First-principles data

PtCuAl₄ (I422), In_Al defect, 1 in 16
functional: r²SCAN
density of states within about 0.4 eV of the Fermi level: 0.334 states/eV per atom

pyrite-type iridium oxide, Nb_Ir defect, 1 in 8
functional: GGA-PBEsol
density of states within about 0.4 eV of the Fermi level: 0.484 states/eV per atom

WMo₃ (P2/m)
functional: GGA-PBEsol
density of states within about 0.4 eV of the Fermi level: 0.613 states/eV per atom

SrZrIn₆ (P4/mmm), Al_In defect (next to 8 In, 2 Sr and 2 Zr), 16.7% Al
functional: r²SCAN
density of states within about 0.4 eV of the Fermi level: 0.439 states/eV per atom